Simulation summary

We ran DFT (PBE) on a sheet of HfTi2ZrSe7Te and found that its alloy formation energy referenced to the corresponding Hf3ZrSe7Te and Ti3ZrSe7Te sheets is 8.324 meV per atom. When a 2D slab of Hf2TiZrSe7Te is calculated with DFT (PBEsol), the alloy formation energy referenced to the corresponding Hf3ZrSe7Te and Ti3ZrSe7Te sheets is 7.973 meV per atom.